| Formula | Space group | Method | Refractive index n (λ → ∞) | Electronic part of the relative permittivity (εel) | n(589 nm) | Birefringence Δn at long wavelengths | Refractive-index anisotropy at 589 nm | Abbe no. |
|---|---|---|---|---|---|---|---|---|
| CaNiGe2O6 | P21/c | r²SCAN+U shifted to the HSE06 gap | 1.84 | 3.39 | 1.87 | 0.028 | 0.030 | 43 |